{"compound": "orthorhombic BaPbZr2O6", "space_group": "Amm2, orthorhombic", "method": "DFT-LDA", "theoretical smallest direct gap [eV]": 3.701}
{"compound": "B4 MgSe", "method": "DFT-LDA", "theoretical smallest direct gap [eV]": 2.399, "expt.": "MgSe (zincblende, F-43m): band gap 4.0 eV"}